Q: What does r2SCAN meta-GGA give for a neutral Ca vacancy in Ca2HfIr3 (space group P63/mmc) (36-atom cell, from the pure elements)?
A: The defect formation energy is 2.05 eV.